DFT results

[HSE06] beta-silicon nitride (P6₃/m), Ge_Si-Hᵢ associate, charge 0, spin 1/2, about Cs symmetry, nucleus: N with 3 Si at 1.75 to 1.77 Å, 2.47 Å from the atom with the most spin (remark: this charge is never the stable one): ¹⁴N HFC principal value A_ii (lowest in magnitude) = 3.69 MHz, ¹⁴N A-tensor eigenvalue of intermediate magnitude = 3.70 MHz, principal ¹⁴N hyperfine coupling constant of largest magnitude = 16.7 MHz, core spin-polarisation contribution to the ¹⁴N Fermi contact term = -4.13 MHz
[HSE06] gallium nitride (GaN), Va_Ga-Va_N associate, charge +1, spin 1/2, about C1 symmetry, nucleus: N with 4 Ga at 1.94 to 1.96 Å, 2.98 Å from the atom with the most spin: ¹⁴N HFC principal value A_ii (lowest in magnitude) = 2.40 MHz, ¹⁴N A-tensor eigenvalue of intermediate magnitude = 2.41 MHz, principal ¹⁴N hyperfine coupling constant of largest magnitude = 8.38 MHz, core spin-polarisation contribution to the ¹⁴N Fermi contact term = -1.87 MHz